Calculated properties

rock-salt silver chloride (space group Fm-3m)
functional: PBE with ACBN0's U's
average p-shell U value of the most electronegative anion from the ACBN0 functional: 2.9 eV

orthorhombic Ba1 Cu2 Se5 Tl2 (space group P222_1)
functional: PBEsol with ACBN0's U's
average p-shell U value of the most electronegative anion from the ACBN0 functional: 2.2 eV

chalcopyrite silver indium sulfide (space group I-42d)
functional: PBEsol with ACBN0's U's
average p-shell U value of the most electronegative anion from the ACBN0 functional: 2.3 eV